rVV10 run on C8H9NSe (space group P-1), +1.5% biaxial strain in the (001) plane, other dimensions held finished: E(ε) − E(0) = 0.365 meV/atom, average in-plane stress (tensile positive) = 0.373 GPa
DFT-LDA run on In5GaAs4Sb2 (space group P3m1) finished: average volume per atom = 28.7 A^3/atom
MACE-MPA-0 (machine-learned potential) run on TiMoN2 (space group R-3m) finished: min. optical phonon freq. at Γ (imag. as negative) = -118.7 cm⁻¹
SevenNet-0 (machine-learned potential) run on Co8Mn3AlGa4 (space group Pm-3m) finished: formation energy per atom = -0.29 eV atom⁻¹